Compound & Space group & Case & Method & Remark & Result \\
\hline
FeGaMo & P$\bar{6}$2m, No. 189 & - & HISS & - & D(E) averaged from about 0.4 eV below to about 0.4 eV above E$_{F}$ 0.341 states/eV per atom \\
AuSnZr$_{6}$ & Pm$\bar{3}$, No. 200 & neutral Sn-on-Au antisite defect (SnAu), 32-atom simulation cell & optB86b-vdW & - & D(E) averaged from about 0.4 eV below to about 0.4 eV above E$_{F}$ 0.973 states/eV per atom \\
AlCuRh$_{2}$ & P4/mmm, No. 123 & neutral Cu-on-Rh antisite defect (CuRh), 32-atom simulation cell & r²SCAN & - & D(E) averaged from about 0.4 eV below to about 0.4 eV above E$_{F}$ 0.745 states/eV per atom \\
Ca4Ag3Bi & R-3m & - & TM & - & D(E) averaged from about 0.4 eV below to about 0.4 eV above E$_{F}$ 0.538 states/eV per atom \\
Ag$_{2}$Al$_{5}$Cu$_{5}$ & P3m1, No. 156 & neutral Cu-on-Al antisite defect (CuAl) (site 5 of 5), 48-atom simulation cell & GGA-PBEsol & - & D(E) averaged from about 0.4 eV below to about 0.4 eV above E$_{F}$ 0.322 states/eV per atom \\
Ga$_{2}$PdY & Cmcm, No. 63 & - & LDA & - & D(E) averaged from about 0.4 eV below to about 0.4 eV above E$_{F}$ 0.434 states/eV per atom \\
Cl$_{2}$CuFK & I4/mcm, No. 140 & Cl-site Se (SeCl), sublattice concentration 1/12 & r²SCAN & - & D(E) averaged from about 0.4 eV below to about 0.4 eV above E$_{F}$ 0.369 states/eV per atom \\
Hf2Rh & Fd-3m & neutral Rh vacancy, 24-atom cell & HISS & - & D(E) averaged from about 0.4 eV below to about 0.4 eV above E$_{F}$ 0.432 states/eV per atom \\
TaRh2Al & I4/mmm & neutral Al-on-Rh antisite, 32-atom cell & r²SCAN & - & D(E) averaged from about 0.4 eV below to about 0.4 eV above E$_{F}$ 0.502 states/eV per atom \\
Co2TiO4 & Imma & neutral Ti-on-Co antisite (4-fold site), 28-atom cell & GGA-PBEsol & not the ground state & D(E) averaged from about 0.4 eV below to about 0.4 eV above E$_{F}$ 0.533 states/eV per atom; spin polarisation of the electronic states near the Fermi level -73.29 %; net spin magnetic moment per cell 19 Bohr magnetons; highest spin moment of any atom 2.359 Bohr magnetons \\
AgPd2Bi & P4/mmm & - & r²SCAN & doubtful & D(E) averaged from about 0.4 eV below to about 0.4 eV above E$_{F}$ 0.394 states/eV per atom \\
Al$_{6}$Ga$_{2}$Sr & P4/mmm, No. 123 & Al-site Ni (NiAl) (site 2 of 3), sublattice concentration 1/24 & WC & doubtful & D(E) averaged from about 0.4 eV below to about 0.4 eV above E$_{F}$ 0.402 states/eV per atom \\
La$_{2}$PbPd$_{2}$ & P4/mbm, No. 127 & Pb-site Al (AlPb), sublattice concentration 1/6 & rev-vdW-DF2 & - & D(E) averaged from about 0.4 eV below to about 0.4 eV above E$_{F}$ 0.610 states/eV per atom \\
Co$_{3}$FeGa$_{4}$ & P4/mmm, No. 123 & - & r²SCAN & doubtful & D(E) averaged from about 0.4 eV below to about 0.4 eV above E$_{F}$ 0.478 states/eV per atom; spin polarisation of the electronic states near the Fermi level -17.11 %; highest spin moment of any atom 2.671 Bohr magnetons \\
ordered ZrS$_{0.5}$Se$_{1.25}$Te$_{0.25}$ & P3m1, No. 156 & S-site As (AsS) (site 1 of 2), sublattice concentration 1/6 & GGA-PBEsol & - & D(E) averaged from about 0.4 eV below to about 0.4 eV above E$_{F}$ 0.250 states/eV per atom \\
AgPt$_{3}$Sn$_{4}$Sr$_{2}$ & P$\bar{4}$m2, No. 115 & Pt-site Ni (NiPt) (4-fold site), sublattice concentration 1/12 & HISS & - & D(E) averaged from about 0.4 eV below to about 0.4 eV above E$_{F}$ 0.353 states/eV per atom \\